Compound & Method & Remark & ε$_{d}$ (surface-layer Zn, E$_{F}$ = 0) [eV] \\
\hline
two layers of pseudomorphic Zn on Cu(111) & r²SCAN+rVV10 & the added element's arrangement is assumed & -7.56 \\